- intermetallic CaLaPb6 (space group Fm-3m, no. 225): LDA (remark: doubtful) excess enthalpy over a mechanical mixture of Pm-3m LaPb3 and Pm-3m CaPb3 4.833 meV/atom